DFT results

compound & case & functional & remark & ⁶⁷Zn quadrupolar coupling constant C_Q [MHz] \\
\hline
InGaZnO₄ in a low-density amorphous state at 5.53 g/cm³ & Zn atom (bonded to 3 O; 3.16 Å from the defect) at an O vacancy holding one H (charge +1; as H on metal; the missing O was bonded to 1 Ga and 3 Zn; nearest metals Ga at 1.9 Å, Zn at 2.1 Å, Zn at 2.7 Å, Zn at 3.3 Å and Zn at 3.4 Å) & HSE06 on r2SCAN geometries & such values missed their lab check; a learned potential made the glass & 47.5 \\